Calculated properties

formula; symmetry; system; method; remark; result; measured
CuYOS; R3m; (11-20) surface, 5.7 Å film; WC; -; calculated lowest direct bandgap 1.636 eV; -
monoclinic Ge2Sb2Se5; Cm; (010) surface plane, film 11.2 angstroms in thickness; GGA-PBEsol; doubtful: it includes the strain energy of another functional's geometry; E_surf 0.2 J/m2; -
hcp copper; -; (0001) surface plane, film 16.6 angstroms in thickness; GGA-PBE; -; calculated E_gap 0.0 eV; bulk Cu (Fm-3m): band gap = 0 eV (a metal, no gap)
C54 TiGe2; Fddd; (001) surface, 8.8 Å film; r²SCAN; -; calculated E_gap 0.0 eV; bulk TiGe2 (Fddd): band gap = 0 eV (metallic, no gap)